First-principles data

Task: estimate the r2SCAN+rVV10 result for Ba$_{12}$Pt$_{5}$Ag [C2/m, monoclinic].
Answer: volumetric mass density 5.55 g/cm^3, formation energy with respect to competing phases 14 meV atom⁻¹, crystal binding energy relative to isolated atoms 3.94 eV/atom and D(E$_{F}$) 0.55 per eV per atom